Relaxed structures from a DFT study of these cases:
- a Si dangling bond (backed by three C) with added SH near the interface of Al2O3 on 4H-SiC(0001)
- a Si dangling bond (backed by three C) near the interface of Al2O3 on 4H-SiC(0001)

They can include metastable forms and reference structures, such as a clean host or a free molecule. Learned potentials proposed many of the starting structures, and made any amorphous part.

A periodic cell (Al50C75H4O81SSi75, charge +1, net moment 1 μB), relaxed in r2SCAN:
286
Lattice="11.0974 0 0 -0.4268 11.0892 0 0.2194 0.2714 24.2736" pbc="T T T"
C 8.175 0.784 0.118
C 10.324 3.067 0.22
C 7.313 3.734 0.207
C 4.279 4.425 0.169
C 6.482 6.643 0.219
C 0.436 8.193 0.206
C 5.583 9.615 0.174
C 0.055 0.077 0.288
C 5.173 1.504 0.308
C 3.429 7.501 0.276
C 8.675 8.9 0.256
C 2.585 10.463 0.279
C 2.209 2.323 0.374
C 1.291 5.223 0.372
C 9.459 5.967 0.421
Si 6.483 0.252 0.795
Si 8.605 2.509 0.783
Si 5.607 3.259 0.832
Si 4.739 6.177 0.758
Si 6.889 8.388 0.782
Si 8.998 10.67 0.847
Si 0.456 1.827 0.878
Si 7.73 5.438 0.893
Si 1.703 7.003 0.861
Si 3.922 9.195 0.894
Si 0.872 9.884 0.877
Si 3.49 1.06 0.973
Si 2.637 4.044 0.994
Si 10.705 4.729 1.046
Si 9.913 7.687 0.984
C 6.473 0.288 2.717
C 8.603 2.514 2.719
C 5.607 3.262 2.741
C 4.74 6.218 2.7
C 6.91 8.431 2.707
C 9.026 10.659 2.749
C 3.477 1.05 2.819
C 0.495 1.796 2.773
C 2.622 4.019 2.841
C 7.736 5.464 2.783
C 1.754 6.961 2.771
C 9.885 7.699 2.839
C 3.894 9.197 2.771
C 0.918 9.917 2.772
C 10.721 4.735 2.878
Si 5.191 7.942 3.349
Si 1.761 0.551 3.406
Si 9.873 1.295 3.382
Si 6.896 2.02 3.352
Si 3.918 2.782 3.42
Si 0.915 3.505 3.448
Si 9 4.228 3.421
Si 6.022 4.99 3.376
Si 3.052 5.755 3.404
Si 8.164 7.198 3.398
Si 2.193 8.685 3.403
Si 10.304 9.434 3.41
Si 7.32 10.154 3.367
Si 4.35 10.903 3.401
Si 0.066 6.473 3.452
C 1.77 0.553 5.299
C 9.879 1.297 5.286
C 6.891 2.026 5.265
C 3.912 2.775 5.305
C 0.921 3.509 5.327
C 9.016 4.243 5.312
C 6.03 4.996 5.28
C 3.056 5.745 5.3
C 0.069 6.473 5.333
C 8.168 7.21 5.296
C 5.189 7.949 5.266
C 2.201 8.687 5.301
C 10.309 9.437 5.303
C 7.32 10.159 5.273
C 4.34 10.903 5.292
Si 6.473 0.302 5.904
Si 3.484 1.044 5.907
Si 0.49 1.781 5.919
Si 8.589 2.518 5.908
Si 5.623 3.268 5.901
Si 2.634 4.016 5.914
Si 10.731 4.744 5.927
Si 7.739 5.487 5.911
Si 4.764 6.233 5.913
Si 1.778 6.967 5.936
Si 9.876 7.71 5.922
Si 6.89 8.441 5.914
Si 3.913 9.179 5.917
Si 0.922 9.916 5.921
Si 9.021 10.662 5.908
C 6.468 0.301 7.799
C 3.489 1.046 7.791
C 0.498 1.784 7.812
C 8.587 2.521 7.802
C 5.629 3.274 7.79
C 2.64 4.018 7.802
C 10.738 4.748 7.819
C 7.755 5.494 7.799
C 4.77 6.237 7.809
C 1.781 6.962 7.828
C 9.881 7.715 7.809
C 6.89 8.444 7.813
C 3.91 9.185 7.822
C 0.927 9.91 7.811
C 9.02 10.665 7.799
Si 8.16 0.795 8.436
Si 5.198 1.546 8.411
Si 2.228 2.288 8.397
Si 10.292 3.015 8.398
Si 7.328 3.782 8.428
Si 4.355 4.509 8.416
Si 1.357 5.237 8.435
Si 9.455 5.997 8.43
Si 0.492 8.187 8.449
Si 8.595 8.942 8.443
Si 2.627 10.421 8.449
Si 10.736 11.131 8.415
Si 6.481 6.716 8.45
Si 3.488 7.462 8.455
Si 5.617 9.672 8.465
C 8.144 0.797 10.349
C 5.201 1.562 10.287
C 2.25 2.309 10.297
C 10.276 3.018 10.295
C 7.339 3.801 10.338
C 4.364 4.509 10.309
C 9.479 6.005 10.325
C 6.499 6.705 10.346
C 0.5 8.178 10.348
C 8.596 8.951 10.332
C 10.738 11.132 10.301
C 1.36 5.223 10.362
C 3.482 7.46 10.363
C 5.613 9.668 10.387
C 2.624 10.44 10.365
Si 0.5 1.792 10.765
Si 10.729 4.745 10.844
Si 3.514 1.083 10.944
Si 8.558 2.52 10.891
Si 5.644 3.279 10.897
Si 2.677 4.03 10.921
Si 4.792 6.232 10.946
Si 9.02 10.672 10.926
Si 6.426 0.315 10.988
Si 7.802 5.519 11.017
Si 1.778 6.949 10.972
Si 9.878 7.738 10.973
Si 6.9 8.422 11.009
Si 3.899 9.188 10.973
Si 0.919 9.9 10.966
H 4.765 6.194 12.438
O 10.596 4.693 12.531
O 6.206 0.417 12.628
O 3.673 1.211 12.627
O 8.427 2.543 12.559
O 5.647 3.229 12.575
O 2.878 4.118 12.601
O 1.833 6.877 12.64
O 9.757 7.865 12.632
O 6.939 8.227 12.603
O 3.775 9.298 12.623
O 0.864 9.662 12.607
O 9.11 10.745 12.567
O 8.076 5.575 12.666
S 0.951 1.845 12.775
H 0.295 4.546 13.073
Al 4.095 2.995 13.534
Al 4.248 10.868 13.497
Al 9.137 4.128 13.641
Al 8.135 7.409 13.597
Al 6.871 2.305 13.742
Al 1.996 8.515 13.702
Al 10.171 9.418 13.727
Al 9.564 1.002 13.835
Al 2.621 5.479 13.938
O 10.226 2.659 14.214
O 7.939 1.01 14.605
O 5.114 1.957 14.624
O 7.635 3.743 14.636
O 8.699 8.871 14.632
O 2.689 10.157 14.611
O 10.413 11.073 14.563
O 2.893 7.118 14.735
O 3.949 4.423 14.753
O 1.205 4.571 14.835
O 0.469 8.759 14.798
O 9.708 5.236 14.982
Al 1.066 11.042 14.977
Al 0.697 2.78 15.13
O 5.134 10.469 15.133
O 7.575 6.8 15.237
O 2.034 1.637 15.257
Al 7.857 5.123 15.777
Al 6.655 11.187 15.807
Al 0.08 5.498 15.942
Al 3.815 9.614 16.082
Al 4.676 1.393 16.241
Al 8.122 8.375 16.242
Al 4.442 4.418 16.454
Al 2.829 7.171 16.5
O 0.954 6.876 16.599
Al 0.354 8.606 16.642
O 10.874 2.366 16.651
O 0.545 10.614 16.686
O 6.234 4.412 16.794
O 4.527 8.002 16.826
O 6.356 1.391 16.882
O 2.303 8.875 16.867
O 7.353 10.012 16.903
O 3.462 11.113 17.044
O 4.061 2.8 17.161
O 9.679 8.425 17.172
O 8.915 5.09 17.294
O 3.234 5.541 17.262
Al 0.209 0.929 17.577
O 0.355 4.668 17.566
Al 6.808 2.932 17.718
O 7.276 7.433 17.712
Al 10.009 3.572 17.761
Al 1.909 10.437 17.887
O 8.493 2.644 18.102
Al 5.617 7.776 18.216
O 1.823 1.098 18.385
Al 1.854 5.161 18.401
Al 8.649 6.489 18.36
Al 3.259 2.117 18.585
O 0.571 9.032 18.637
O 9.625 11.227 18.558
Al 7.12 10.305 18.698
O 5.534 9.48 18.887
Al 9.893 9.06 19.012
O 10.605 2.638 19.245
O 2.355 3.558 19.196
Al 9.126 1.472 19.412
O 6.132 3.455 19.369
O 9.827 7.224 19.435
O 2.682 9.995 19.376
O 4.582 1.187 19.478
O 5.351 6.453 19.514
O 7.351 0.808 19.551
O 8.17 9.272 19.617
O 8.13 5.498 19.75
O 1.677 6.421 19.67
Al 4.3 10.471 19.671
Al 1.771 8.4 19.846
Al 6.47 5.112 19.942
Al 0.995 2.833 20.114
Al 5.895 2.045 20.469
O 3.369 8.111 20.608
Al 9.432 6.269 20.928
O 10.195 9.697 20.934
O 1.507 1.362 21.036
Al 4.425 6.883 21.065
O 9.61 1.16 21.204
O 0.677 4.176 21.189
Al 1.509 5.803 21.425
Al 8.512 9.173 21.415
O 4.513 10.319 21.432
Al 11.147 0.255 21.486
O 1.359 9.084 21.526
O 4.415 2.548 21.607
O 3.42 5.461 21.596
O 11.026 6.834 21.737
O 8.287 7.383 21.717
O 7.197 2.332 21.791
O 6.446 5.14 21.779
O 5.731 7.873 21.849
O 9.25 4.679 22.011
Al 3.022 9.329 22.036
O 7.27 10.353 21.968
Al 2.97 1.436 22.124
Al 8.256 0.937 22.381
Al 7.657 3.949 22.514
Al -0.001 8.506 22.537
Al 5.752 9.591 22.483
Al 3.935 4.059 22.613
Al 6.884 6.777 22.567
Al 10.846 4.196 22.734
O 2.755 10.957 23.029
O 0.395 0.354 23.137
O 3.526 8.04 23.122
O 9.374 9.143 23.114
O 2.597 2.817 23.172
O 1.233 5.251 23.218
H 5.365 1.766 23.488
H 9.732 6.287 23.607

A periodic cell (Al50C75H4O81SSi75, charge +2), relaxed in r2SCAN:
286
Lattice="11.0974 0 0 -0.4268 11.0892 0 0.2194 0.2714 24.2736" pbc="T T T"
C 8.163 0.783 0.117
C 10.31 3.064 0.221
C 7.299 3.733 0.209
C 4.265 4.425 0.17
C 6.47 6.643 0.221
C 0.427 8.19 0.214
C 5.572 9.615 0.173
C 0.044 0.078 0.292
C 5.159 1.503 0.31
C 3.417 7.497 0.273
C 8.668 8.899 0.251
C 2.574 10.459 0.283
C 2.195 2.32 0.38
C 1.278 5.216 0.365
C 9.445 5.966 0.422
Si 6.47 0.252 0.795
Si 8.591 2.507 0.785
Si 5.592 3.258 0.833
Si 4.725 6.176 0.759
Si 6.878 8.388 0.781
Si 8.986 10.67 0.847
Si 0.442 1.827 0.885
Si 7.716 5.437 0.896
Si 1.693 6.997 0.86
Si 3.91 9.193 0.894
Si 0.86 9.884 0.881
Si 3.477 1.058 0.978
Si 2.623 4.041 0.998
Si 10.691 4.727 1.043
Si 9.9 7.685 0.986
C 6.457 0.289 2.719
C 8.588 2.514 2.722
C 5.59 3.262 2.744
C 4.724 6.219 2.703
C 6.895 8.433 2.707
C 3.461 1.05 2.825
C 0.479 1.796 2.78
C 2.606 4.018 2.845
C 7.72 5.465 2.785
C 1.74 6.959 2.772
C 9.869 7.7 2.841
C 3.879 9.197 2.772
C 0.902 9.918 2.776
C 9.011 10.66 2.75
C 10.707 4.735 2.878
Si 5.175 7.943 3.349
Si 1.745 0.551 3.412
Si 9.857 1.296 3.384
Si 6.879 2.021 3.352
Si 3.901 2.782 3.424
Si 8.985 4.229 3.42
Si 6.006 4.991 3.376
Si 3.036 5.754 3.407
Si 8.148 7.2 3.397
Si 2.177 8.685 3.404
Si 10.287 9.436 3.411
Si 7.305 10.157 3.367
Si 4.334 10.903 3.405
Si 0.899 3.506 3.451
Si 0.05 6.474 3.451
C 1.752 0.555 5.308
C 9.862 1.3 5.292
C 6.872 2.029 5.266
C 3.892 2.776 5.312
C 0.903 3.51 5.334
C 8.999 4.247 5.312
C 6.01 4.998 5.281
C 3.036 5.743 5.307
C 0.051 6.476 5.333
C 8.149 7.214 5.296
C 5.17 7.952 5.268
C 2.183 8.689 5.306
C 10.291 9.441 5.306
C 7.302 10.164 5.276
C 4.321 10.907 5.3
Si 6.455 0.307 5.906
Si 3.464 1.047 5.916
Si 0.473 1.783 5.924
Si 8.569 2.522 5.903
Si 5.603 3.27 5.9
Si 2.614 4.014 5.923
Si 10.713 4.748 5.924
Si 7.719 5.491 5.904
Si 4.744 6.235 5.911
Si 1.76 6.968 5.937
Si 9.858 7.714 5.918
Si 6.87 8.447 5.91
Si 3.894 9.182 5.919
Si 0.903 9.918 5.925
Si 9.002 10.666 5.91
C 6.449 0.311 7.806
C 3.464 1.05 7.811
C 0.476 1.787 7.827
C 8.565 2.529 7.799
C 5.606 3.277 7.793
C 2.617 4.014 7.822
C 10.719 4.755 7.819
C 7.731 5.501 7.795
C 4.746 6.241 7.809
C 1.761 6.964 7.834
C 9.861 7.721 7.807
C 6.868 8.454 7.811
C 3.89 9.191 7.829
C 0.907 9.913 7.822
C 9.001 10.671 7.81
Si 8.141 0.807 8.438
Si 5.176 1.551 8.417
Si 2.201 2.286 8.425
Si 10.267 3.025 8.387
Si 7.304 3.788 8.417
Si 4.334 4.513 8.419
Si 1.338 5.24 8.44
Si 9.433 6.003 8.416
Si 6.455 6.728 8.436
Si 0.472 8.188 8.45
Si 8.573 8.945 8.438
Si 10.717 11.132 8.422
Si 3.468 7.468 8.457
Si 5.598 9.683 8.464
Si 2.607 10.423 8.458
C 5.178 1.568 10.299
C 10.245 3.037 10.282
C 7.312 3.813 10.329
C 4.342 4.513 10.314
C 9.452 6.012 10.312
C 6.466 6.727 10.333
C 8.574 8.954 10.33
C 10.719 11.132 10.324
C 8.132 0.819 10.365
C 2.208 2.3 10.364
C 1.341 5.226 10.377
C 3.463 7.468 10.37
C 0.478 8.175 10.354
C 5.596 9.689 10.391
C 2.603 10.439 10.381
Si 0.436 1.801 10.754
Si 10.706 4.757 10.832
Si 8.542 2.55 10.892
Si 5.623 3.287 10.897
Si 2.661 4.035 10.942
Si 4.769 6.239 10.945
Si 8.997 10.67 10.92
Si 6.418 0.335 10.992
Si 3.498 1.076 10.967
Si 7.76 5.543 10.963
Si 1.764 6.951 10.98
Si 9.854 7.737 10.96
Si 6.874 8.441 11.002
Si 3.888 9.194 10.98
Si 0.905 9.888 10.981
H 4.758 6.202 12.439
O 10.518 4.689 12.521
O 6.239 0.461 12.648
O 8.454 2.651 12.573
O 5.654 3.23 12.575
O 2.909 4.127 12.617
O 7.994 5.628 12.63
O 9.736 7.831 12.629
O 6.904 8.268 12.602
O 3.793 9.308 12.633
O 0.86 9.613 12.623
O 9.097 10.713 12.557
O 3.665 1.198 12.651
O 1.836 6.86 12.652
S 0.887 2.032 12.797
H 0.174 4.738 13.135
Al 4.118 2.992 13.547
Al 8.949 4.305 13.507
Al 4.266 10.874 13.5
Al 8.101 7.469 13.589
Al 6.886 2.284 13.722
Al 2.006 8.475 13.727
Al 10.258 9.303 13.736
Al 9.607 0.801 13.881
O 10.662 2.343 13.892
Al 2.654 5.473 13.939
O 10.527 10.959 14.509
O 8.014 1.017 14.633
O 5.145 1.948 14.628
O 7.622 3.747 14.624
O 8.709 8.896 14.628
O 2.686 10.133 14.626
O 2.915 7.098 14.749
O 3.971 4.411 14.773
O 1.216 4.579 14.837
O 0.476 8.598 14.817
O 9.734 5.093 14.943
Al 1.135 11.072 15.014
O 5.151 10.469 15.131
Al 0.81 2.826 15.226
O 7.642 6.775 15.218
O 2.106 1.667 15.255
Al 7.863 5.097 15.809
Al 6.675 11.182 15.812
Al 0.062 5.486 15.957
Al 3.832 9.602 16.091
Al 4.704 1.388 16.247
Al 8.139 8.37 16.242
O 10.795 2.324 16.543
Al 4.482 4.418 16.469
Al 2.853 7.157 16.516
O 0.975 6.824 16.668
Al 0.373 8.565 16.67
O 0.555 10.635 16.686
O 6.284 4.409 16.814
O 4.543 7.998 16.823
O 6.386 1.387 16.88
O 2.31 8.862 16.871
O 7.369 10 16.896
O 3.473 11.108 17.033
O 4.105 2.799 17.172
O 9.688 8.379 17.174
O 9.016 5.135 17.267
O 3.274 5.533 17.273
O 0.419 4.569 17.52
Al 0.2 0.96 17.616
Al 10.024 3.56 17.737
O 7.281 7.419 17.687
Al 6.811 2.911 17.759
Al 1.914 10.443 17.886
O 8.508 2.679 18.13
Al 5.628 7.773 18.222
O 1.847 1.119 18.358
Al 1.875 5.161 18.393
Al 8.687 6.527 18.352
O 9.613 11.189 18.538
Al 3.288 2.125 18.597
O 0.573 9.034 18.625
Al 7.124 10.294 18.695
O 5.533 9.48 18.878
Al 9.897 9.086 19.03
O 10.686 2.532 19.138
O 2.381 3.562 19.204
Al 9.126 1.445 19.405
O 6.128 3.46 19.385
O 2.677 10.006 19.379
O 7.373 0.802 19.521
O 4.6 1.185 19.479
O 5.357 6.458 19.515
O 9.847 7.242 19.454
O 8.16 9.247 19.613
O 8.145 5.505 19.716
O 1.668 6.412 19.663
Al 4.301 10.464 19.679
Al 1.765 8.399 19.847
Al 6.485 5.125 19.941
Al 1.017 2.818 20.102
Al 5.866 2.066 20.502
O 3.366 8.113 20.598
Al 9.431 6.268 20.931
O 10.183 9.722 20.912
O 1.511 1.35 21.026
Al 4.418 6.884 21.071
O 9.613 1.187 21.192
O 0.648 4.159 21.163
Al 1.498 5.788 21.419
Al 8.511 9.168 21.415
O 4.508 10.319 21.437
Al 11.143 0.261 21.493
O 1.346 9.075 21.525
O 4.393 2.549 21.611
O 3.409 5.458 21.59
O 11.025 6.823 21.744
O 8.283 7.378 21.718
O 7.185 2.329 21.792
O 6.454 5.146 21.772
O 5.727 7.876 21.848
O 9.241 4.672 22.003
Al 3.013 9.324 22.039
O 7.271 10.357 21.959
Al 2.954 1.427 22.138
Al 8.254 0.941 22.38
Al 7.649 3.95 22.52
Al 5.752 9.595 22.483
Al 3.91 4.06 22.621
Al 6.878 6.78 22.571
Al 0.004 8.484 22.555
Al 10.835 4.179 22.729
O 2.742 10.948 23.032
O 0.386 0.38 23.141
O 3.512 8.027 23.116
O 9.379 9.144 23.106
O 2.579 2.811 23.177
O 1.228 5.227 23.208
H 5.35 1.764 23.49
H 9.717 6.283 23.608

A periodic cell (Al50C75H4O81SSi75), relaxed in r2SCAN:
286
Lattice="11.0974 0 0 -0.4268 11.0892 0 0.2194 0.2714 24.2736" pbc="T T T"
C 8.174 0.782 0.119
C 10.326 3.068 0.218
C 7.314 3.734 0.204
C 4.28 4.426 0.167
C 6.483 6.643 0.217
C 0.434 8.194 0.202
C 5.581 9.614 0.176
C 0.054 0.075 0.286
C 5.174 1.504 0.307
C 3.428 7.504 0.28
C 8.671 8.899 0.259
C 2.585 10.465 0.276
C 2.21 2.324 0.372
C 1.292 5.227 0.375
C 9.46 5.967 0.42
Si 6.483 0.251 0.796
Si 8.605 2.508 0.781
Si 5.608 3.259 0.831
Si 4.739 6.177 0.759
Si 6.888 8.387 0.785
Si 8.997 10.669 0.848
Si 0.457 1.827 0.875
Si 7.731 5.437 0.892
Si 1.702 7.007 0.862
Si 3.921 9.197 0.897
Si 0.871 9.884 0.875
Si 3.491 1.06 0.972
Si 2.638 4.045 0.993
Si 10.706 4.73 1.046
Si 9.913 7.687 0.983
C 6.474 0.287 2.716
C 8.604 2.513 2.717
C 5.609 3.261 2.74
C 4.742 6.217 2.7
C 6.91 8.429 2.708
C 9.027 10.658 2.748
C 3.479 1.05 2.817
C 0.496 1.794 2.769
C 2.624 4.018 2.839
C 7.737 5.463 2.781
C 1.755 6.961 2.77
C 9.886 7.698 2.837
C 3.896 9.197 2.772
C 0.919 9.915 2.769
C 10.722 4.734 2.877
Si 1.763 0.549 3.405
Si 9.874 1.294 3.382
Si 6.897 2.019 3.353
Si 3.92 2.782 3.421
Si 0.916 3.504 3.447
Si 9.001 4.227 3.422
Si 6.024 4.989 3.379
Si 3.054 5.755 3.404
Si 8.166 7.196 3.4
Si 5.192 7.941 3.352
Si 2.194 8.685 3.404
Si 10.305 9.433 3.411
Si 7.321 10.153 3.369
Si 4.352 10.902 3.404
Si 0.067 6.473 3.453
C 1.774 0.55 5.293
C 9.881 1.295 5.282
C 6.893 2.023 5.263
C 3.915 2.774 5.303
C 0.924 3.507 5.322
C 9.018 4.24 5.31
C 6.034 4.993 5.281
C 3.059 5.745 5.297
C 0.071 6.472 5.329
C 8.171 7.207 5.296
C 5.191 7.946 5.266
C 2.204 8.685 5.298
C 10.311 9.435 5.301
C 7.322 10.156 5.272
C 4.344 10.9 5.29
Si 6.476 0.299 5.909
Si 3.488 1.041 5.908
Si 0.494 1.778 5.918
Si 8.59 2.514 5.91
Si 5.626 3.265 5.906
Si 2.637 4.015 5.915
Si 10.734 4.743 5.927
Si 7.743 5.483 5.917
Si 4.766 6.23 5.917
Si 1.781 6.966 5.937
Si 9.879 7.708 5.925
Si 6.893 8.438 5.917
Si 3.915 9.177 5.919
Si 0.925 9.915 5.923
Si 9.023 10.66 5.911
C 6.472 0.298 7.8
C 3.494 1.043 7.784
C 0.505 1.779 7.799
C 8.588 2.516 7.797
C 5.634 3.271 7.793
C 2.644 4.018 7.793
C 10.741 4.746 7.81
C 7.76 5.489 7.804
C 4.773 6.233 7.809
C 1.783 6.959 7.824
C 9.884 7.712 7.808
C 6.894 8.439 7.811
C 3.912 9.181 7.819
C 0.932 9.907 7.806
C 9.023 10.662 7.796
Si 8.166 0.791 8.445
Si 5.201 1.542 8.416
Si 2.235 2.288 8.398
Si 10.298 3.008 8.39
Si 7.335 3.776 8.44
Si 4.356 4.504 8.422
Si 1.36 5.232 8.434
Si 9.463 5.993 8.437
Si 8.598 8.94 8.447
Si 10.739 11.128 8.415
Si 6.484 6.712 8.455
Si 3.49 7.458 8.458
Si 0.496 8.186 8.452
Si 5.62 9.666 8.466
Si 2.631 10.421 8.45
C 5.203 1.556 10.288
C 2.251 2.306 10.275
C 10.286 3.004 10.26
C 4.362 4.501 10.315
C 9.486 6.005 10.335
C 6.5 6.699 10.347
C 0.502 8.177 10.347
C 8.598 8.948 10.329
C 10.742 11.122 10.29
C 8.149 0.791 10.357
C 7.349 3.794 10.354
C 1.355 5.216 10.351
C 3.48 7.453 10.362
C 5.614 9.658 10.377
C 2.628 10.439 10.36
Si 0.521 1.78 10.771
Si 10.719 4.724 10.839
Si 8.582 2.514 10.907
Si 5.647 3.271 10.904
Si 2.666 4.015 10.919
Si 4.791 6.226 10.95
Si 9.028 10.666 10.946
Si 6.427 0.303 10.989
Si 3.507 1.087 10.952
Si 7.81 5.519 11.026
Si 1.771 6.939 10.971
Si 9.88 7.744 10.984
Si 6.903 8.419 11.01
Si 3.898 9.182 10.971
Si 0.922 9.903 10.966
H 4.767 6.189 12.439
O 10.634 4.533 12.52
O 6.192 0.369 12.617
O 3.677 1.208 12.629
O 8.475 2.531 12.578
O 5.644 3.222 12.577
O 2.836 4.083 12.599
O 1.811 6.875 12.633
O 9.752 7.882 12.634
O 6.94 8.223 12.601
O 3.773 9.288 12.618
O 0.875 9.678 12.604
O 9.104 10.722 12.584
H 0.108 3.723 12.727
O 8.097 5.607 12.67
S 0.718 1.789 12.784
Al 4.069 2.972 13.531
Al 4.242 10.86 13.482
Al 8.132 7.404 13.61
Al 9.168 4.216 13.72
Al 1.963 8.511 13.698
Al 10.111 9.472 13.74
Al 9.64 1.161 13.785
Al 6.895 2.363 13.77
Al 2.537 5.445 13.945
O 10.079 2.827 14.493
O 7.949 1.052 14.582
O 5.122 1.98 14.632
O 7.588 3.838 14.618
O 8.679 8.859 14.643
O 2.682 10.158 14.609
O 10.359 11.097 14.623
O 3.913 4.414 14.74
O 2.852 7.105 14.729
O 0.441 8.78 14.788
O 1.202 4.578 14.935
Al 1.039 11.061 14.948
O 9.668 5.455 14.962
O 5.129 10.491 15.134
O 2.005 1.651 15.236
Al 0.654 2.803 15.157
O 7.465 6.846 15.247
Al 7.773 5.18 15.784
Al 6.678 11.211 15.772
Al 0.046 5.542 15.937
Al 3.809 9.618 16.067
Al 4.685 1.383 16.232
Al 8.095 8.384 16.245
Al 4.399 4.407 16.438
Al 2.814 7.17 16.49
O 0.943 6.899 16.616
Al 0.342 8.623 16.623
O 0.56 10.6 16.68
O 10.957 2.374 16.757
O 6.19 4.427 16.798
O 4.524 7.999 16.816
O 6.36 1.397 16.878
O 2.307 8.875 16.866
O 7.342 10.028 16.897
O 3.467 11.11 17.052
O 4.048 2.788 17.156
O 9.666 8.441 17.173
O 8.848 5.07 17.277
O 3.209 5.54 17.262
Al 0.224 0.887 17.571
O 0.274 4.732 17.6
Al 6.804 2.945 17.696
O 7.275 7.439 17.731
Al 9.994 3.565 17.77
Al 1.92 10.422 17.883
O 8.481 2.624 18.087
Al 5.608 7.775 18.205
O 1.821 1.065 18.412
Al 1.812 5.174 18.384
Al 8.644 6.474 18.352
Al 3.238 2.11 18.572
O 0.565 9.037 18.645
O 9.635 11.237 18.58
Al 7.112 10.31 18.689
O 5.533 9.475 18.889
Al 9.887 9.051 19.001
O 2.318 3.555 19.169
O 10.542 2.693 19.317
Al 9.121 1.481 19.416
O 6.136 3.454 19.363
O 9.817 7.221 19.428
O 2.693 9.972 19.372
O 4.57 1.189 19.481
O 5.35 6.449 19.51
O 7.338 0.807 19.563
O 8.17 9.287 19.617
O 1.67 6.425 19.672
Al 4.301 10.475 19.663
O 8.133 5.49 19.752
Al 1.767 8.396 19.844
Al 6.47 5.108 19.934
Al 0.972 2.843 20.114
Al 5.902 2.038 20.453
O 3.357 8.095 20.624
Al 9.432 6.269 20.922
O 1.494 1.372 21.041
O 10.194 9.682 20.951
Al 4.427 6.874 21.055
O 9.6 1.139 21.214
O 0.693 4.184 21.202
Al 1.512 5.81 21.423
Al 8.504 9.174 21.412
O 4.51 10.312 21.427
Al 11.142 0.251 21.483
O 1.358 9.093 21.525
O 4.416 2.549 21.605
O 3.423 5.458 21.597
O 11.023 6.839 21.735
O 8.283 7.382 21.711
O 7.196 2.331 21.791
O 6.446 5.138 21.776
O 5.727 7.865 21.848
O 9.252 4.682 22.014
Al 3.021 9.328 22.032
O 7.259 10.346 21.974
Al 2.967 1.44 22.116
Al 8.247 0.93 22.383
Al 7.659 3.947 22.509
Al -0.011 8.518 22.524
Al 5.742 9.583 22.484
Al 3.939 4.056 22.611
Al 6.883 6.773 22.564
Al 10.85 4.205 22.734
O 2.759 10.962 23.026
O 0.395 0.336 23.136
O 3.531 8.053 23.13
O 9.361 9.138 23.118
O 2.599 2.818 23.172
O 1.234 5.263 23.223
H 5.367 1.766 23.487
H 9.733 6.289 23.606
